- tetragonal GaMg2AgSe4 (space group I-42m, no. 121): r²SCAN+rVV10 shear modulus of elasticity 17 GPa, Young modulus 46 GPa